Calculated properties

A freestanding 2.98-nm-thick (001)-oriented thin film of TiSi2 (titanium disilicide) (Fddd, orthorhombic) (a < b < c, 14 atomic layers thick, ordered N adlayer on the top surface at 5.1 atoms/nm²) was studied in RPBE on rescaled r2SCAN geometries (remark: not checked against measurements), where its adsorption energy per N atom (against ½ N2, negative if bound, without zero-point energy) equals -1.03 eV.